formula & symmetry & case & method & remark & defect formation energy [eV] \\
\hline
Ta$_3$GaC$_2$ (tantalum gallium carbide) & P6$_3$/mmc, hexagonal & V$_{\mathrm{Ta}}^{×}$ (3-fold site), 48-atom cell, from the pure elements & r2SCAN+SOC & doubtful: it includes the strain energy of another functional's geometry & 3.08 \\